compound; space group; case; functional; remark; surface energy [J/m2]
LiCuSi2B12; No. 160; (10-11) facet; r2SCAN; -; 1.67
Rb6PtTe2; Immm; (010) surface; r2SCAN+rVV10; -; 0.26
(C3AsN3F8)3(C3AsN3IF7); No. 1; (011) facet; r2SCAN+rVV10; -; 0.11
SnGe4O9; No. 5; (13-1) facet; r2SCAN; may be polar; 0.84
Cs2Ge2SiO7; Pmn21; (211) surface; r2SCAN+rVV10; perhaps lowered by a distortion; 0.77
LiPd2Sn; No. 225; (221) facet; r2SCAN; -; 1.02
NaSrSb; No. 189; (11-21) facet; r2SCAN; may be polar; 0.60
RaCO3; No. 62; (100) facet; r2SCAN+rVV10; -; 0.54
Zn15PdTe15; No. 31; (010) facet; r2SCAN; -; 0.15
wurtzite AlSb; -; (21-30) facet; r2SCAN; -; 0.59
Pt5Si4; I4/m; (121) surface; r2SCAN; -; 1.21
Ta4WGeB2; I4/mcm; (103) surface; r2SCAN; -; 3.19